AlIn5As6 (P-4m2)
functional: WC
remark: doubtful: it includes the strain energy of another functional's geometry
formation energy: -0.25 eV per atom

FeCrY2O6 (P21/c)
functional: PBE+U
formation energy: -3.05 eV per atom